DFT results

- Al2 As2 Ga1 P1 (space group Imm2): r2SCAN+D4 orientationally averaged effective hole mass (harmonic average) 0.260 m₀